vdW-DF-C09 predicts that TiSn (P63/mmc) (remark: without LO-TO splitting) has a highest optical phonon frequency at Γ of 267 cm-1.
PET-MAD-S 1.6 (machine-learned potential) predicts that ScZrN2 (R-3m) (remark: without LO-TO splitting) has a highest optical phonon frequency at Γ of 582 cm-1.
HSE predicts that MoIr2Al (P4/mmm) (on the lattice of MoNi2Al) (remark: without LO-TO splitting) has a highest optical phonon frequency at Γ of 473 cm-1.
rVV10 gives TiMoS4 (R3m) (remark: without LO-TO splitting) a highest optical phonon frequency at Γ of 423 cm-1.
WC predicts that Sc₂C (P3̄m1) ((0001) plane strained biaxially by +1%, remaining dimensions unchanged) (remark: without LO-TO splitting) has a highest optical phonon frequency at Γ of 462 cm-1.
r2SCAN+D3(BJ)-ATM predicts that Cu₂SrSiS₄ (I4̄2m) (remark: without LO-TO splitting) has a highest optical phonon frequency at Γ of 527 cm-1.
GGA-PBEsol predicts that CuV₅ (Cmmm) (remark: without LO-TO splitting) has a highest optical phonon frequency at Γ of 295 cm-1.
GGA-PBEsol predicts that D022 Ni₃V ([100]–[001] shear strain: +1.12%) (remark: without LO-TO splitting) has a highest optical phonon frequency at Γ of 279 cm-1.
Stillinger-Weber (force field) gives HgCd₄Te₅ (Imm2) (remark: without LO-TO splitting) a highest optical phonon frequency at Γ of 202 cm-1.
GGA-PBEsol gives Hf2InAlC (P4/mmm) (remark: without LO-TO splitting) a highest optical phonon frequency at Γ of 695 cm-1.
EAM (force field) gives FeCo4Pd (P3m1) (remark: without LO-TO splitting) a highest optical phonon frequency at Γ of 303 cm-1.
r2SCAN+D3(BJ) gives Li₂KRbSe₂ (P4mm) ((110) plane strained biaxially by +3%, remaining dimensions unchanged) (remark: without LO-TO splitting) a highest optical phonon frequency at Γ of 359 cm-1.
PET-MAD-S 1.6 (machine-learned potential) gives CdHg4STe4 (Imm2) (on the lattice of MgHg4STe4) (remark: without LO-TO splitting) a highest optical phonon frequency at Γ of 232 cm-1.
HSE predicts that AgTi (Pmma) ((010) plane strained biaxially by +2.4%) (remark: without LO-TO splitting) has a highest optical phonon frequency at Γ of 196 cm-1.
PET-MAD-S 1.6 (machine-learned potential) gives InLaLi₂Te₄ (P2/m) (remark: without LO-TO splitting) a highest optical phonon frequency at Γ of 237 cm-1.
r²SCAN predicts that Al₃ZrHf₂ (Cmmm) (remark: without LO-TO splitting) has a highest optical phonon frequency at Γ of 306 cm-1.
r²SCAN gives YScN₂ (Pmm2) (remark: without LO-TO splitting) a highest optical phonon frequency at Γ of 635 cm-1.
HSE predicts that AuSnAs (P3m1) (remark: without LO-TO splitting) has a highest optical phonon frequency at Γ of 121 cm-1.
MACE-MPA-0 (machine-learned potential) gives CuTiHf (P4/nmm) (remark: without LO-TO splitting) a highest optical phonon frequency at Γ of 262 cm-1.
PET-MAD-S 1.6 (machine-learned potential) gives ZnNaCs₂F₆ (Fm3̄m) (remark: without LO-TO splitting) a highest optical phonon frequency at Γ of 408 cm-1.
SevenNet-0 (machine-learned potential) predicts that CuWTa₂ (Fm3̄m) (remark: without LO-TO splitting) has a highest optical phonon frequency at Γ of 136 cm-1.
r²SCAN gives La2YLuO6 (P21/c) (remark: without LO-TO splitting) a highest optical phonon frequency at Γ of 620 cm-1.
GGA-PBEsol predicts that Pb3SnSe4 (R-3m) (-1% biaxial strain in the (0001) plane) (remark: without LO-TO splitting) has a highest optical phonon frequency at Γ of 158 cm-1.
SevenNet-l3i5 (machine-learned potential) predicts that YAg₂RbCl₆ (R3̄) (remark: without LO-TO splitting) has a highest optical phonon frequency at Γ of 242 cm-1.
r²SCAN predicts that SnNa₂F₆ (P3̄1m) (fixed Na₂TiF₆ cell) (remark: without LO-TO splitting) has a highest optical phonon frequency at Γ of 593 cm-1.
WC gives InLaAg2 (Fm-3m) (remark: without LO-TO splitting) a highest optical phonon frequency at Γ of 138 cm-1.
GGA-PBEsol gives Pt₁₀RhIr (I4/mmm) ((001) plane strained biaxially by +1.5%) (remark: without LO-TO splitting) a highest optical phonon frequency at Γ of 208 cm-1.
GGA-PBEsol gives MgCd2Hg2Te5 (R3m) (-1% biaxial strain in the (0001) plane) (remark: without LO-TO splitting) a highest optical phonon frequency at Γ of 259 cm-1.
LDA gives ZnCd₂Se₂Te (I4̄m2) (remark: without LO-TO splitting) a highest optical phonon frequency at Γ of 200 cm-1.
MACE-MPA-0 (machine-learned potential) predicts that TlLiMg₂Se₄ (Cm) (remark: without LO-TO splitting) has a highest optical phonon frequency at Γ of 355 cm-1.
r2SCAN+D3(BJ) predicts that ZrTe2 (R-3m) (+1% biaxial strain in the (0001) plane, other dimensions held) (remark: without LO-TO splitting) has a highest optical phonon frequency at Γ of 211 cm-1.
r²SCAN gives MgBa₃O (Pm3̄m) ((001) plane strained biaxially by -1%) (remark: without LO-TO splitting) a highest optical phonon frequency at Γ of 144 cm-1.